crystal & space group & case & method & result \\
\hline
Ca2Zn2P3 & P-1 & - & r2SCAN & lattice constant a 4.039 Å; cell length b 7.859 Å; lattice parameter c 9.322 Å \\
In₇As₂Sb₅ & P1 & sulfur replacing arsenic (S_As) (site 2 of 2), 1 in 4 & r2SCAN & lattice constant a 4.579 Å; cell length b 10.14 Å; lattice parameter c 11.14 Å; mean dopant–neighbour distance over the 4 closest atoms 2.697 Å; relative variation of the volume per atom 0.311 % \\
PoI₄ & P1̄ & selenium replacing iodine (Se_I) (2-fold site), 1 in 24 & r2SCAN+D3(BJ) & lattice constant a 7.396 Å; cell length b 8.137 Å; lattice parameter c 7.950 Å; mean dopant–neighbour distance over the 2 closest atoms 2.728 Å; relative variation of the volume per atom -1.454 % \\
InGa₂Al₃Sb₆ & Pm & - & r2SCAN & lattice constant a 6.208 Å; cell length b 4.403 Å; lattice parameter c 13.23 Å \\
Ag₂HgSnS₃Se & Cm & - & r2SCAN & lattice constant a 14.59 Å; cell length b 16.33 Å; lattice parameter c 8.292 Å \\
La2PoH4 & R-3m & Bi substituting for Po, 1 in 4 & r2SCAN & lattice constant a 4.115 Å; lattice parameter c 24.70 Å; mean dopant–neighbour distance over the 14 closest atoms 3.437 Å; relative variation of the volume per atom -0.079 % \\
L12 PtNi3 & Pm-3m & Cu substituting for Pt, 1 in 8 & r2SCAN & lattice constant a 3.612 Å; mean dopant–neighbour distance over the 12 closest atoms 2.527 Å; relative variation of the volume per atom -0.975 % \\
PbSn₂ZnSe₄ & P2/m & - & r2SCAN & lattice constant a 7.265 Å; cell length b 4.176 Å; lattice parameter c 7.179 Å; mass density 6.668 g/cm3; mean distance to the closest neighbouring atom 2.872 Å; Zn–neighbour distance averaged over the 6 closest atoms 2.817 Å \\
M-type LuTaO4 & C2/c & Pt substituting for Ta, 1 in 4 & r2SCAN & lattice constant a 6.860 Å; cell length b 10.79 Å; lattice parameter c 5.032 Å; mean dopant–neighbour distance over the 4 closest atoms 1.958 Å; relative variation of the volume per atom -0.219 % \\
V₃S₄ & P6₃/m & bromine replacing sulfur (Br_S) (4-fold site), 12.5% Br & r2SCAN & lattice constant a 9.275 Å; lattice parameter c 3.223 Å; mean dopant–neighbour distance over the 4 closest atoms 2.604 Å; relative variation of the volume per atom 2.379 % \\
Pb8S5Se3 & P-1 & - & r2SCAN & lattice constant a 4.278 Å; cell length b 9.567 Å; lattice parameter c 11.32 Å \\
MgPt5P & P4/mmm & Cl substituting for P, 1 in 4 & r2SCAN & lattice constant a 3.928 Å; lattice parameter c 7.003 Å; mean dopant–neighbour distance over the 8 closest atoms 2.533 Å; relative variation of the volume per atom 1.584 % \\